Computed values

| formula | case | functional | remark | thermodynamically stable charge state for all Fermi levels in the gap of amorphous InGa3Zn2O8 [e] |
|---|---|---|---|---|
| H_i near the a-HfO2/a-InGa3Zn2O8 interface | 0.2 Å from interface 1 in a-InGa3Zn2O8, bonded to 1 O for q = +1 and to 1 Hf + 1 Zn for q = -1 | TASK | one site in one model; shallow levels aren't counted | 1 |